Computed values

Crystal  System  Functional  Remark  Result
slab model of the tetragonal ZrO$_2$ (112) surface (P42/nmc, free-standing, 8 cation layers)  orientation given for a 3.6 × 3.6 × 5.2 Å bulk cell, excess oxygen bound as peroxide, 3 O per 37 Å² cell on each surface  r2SCAN+rVV10  not checked against measurements; the k-mesh can miss a band edge  E$_{vac}$ − E$_{CBM}$(bulk) averaged over both faces 4.13 eV
freestanding HfO$_2$ membrane with (011) faces and 8 cation layers, derived from the polar oIII polymorph (Pca2_1)  c is the polar axis, O adatoms bound as peroxide, 1 per 37 Å² on each surface  r2SCAN+rVV10  not checked against measurements; it may have no barrier to the lower form; only metastable; the k-mesh can miss a band edge  E$_{vac}$ − E$_{CBM}$(bulk) at the positive polar face 0.97 eV; E$_{vac}$ − E$_{CBM}$(bulk) at the negative polar face 2.17 eV
m-Hf$_{0.5}$Zr$_{0.5}$O$_2$ (110) slab in vacuum (P21/c, 8 cation layers)  alternating Hf and Zr planes, 3 O per surface per 38 Å² cell replaced by 2 F each  one-shot HSE06 on r2SCAN+rVV10 orbitals and geometries  not checked against measurements; the k-mesh can miss a band edge  bulk-based electron affinity of the surface with the higher vacuum level 5.12 eV; EA (bulk band edge, lower-vacuum-level surface) 4.95 eV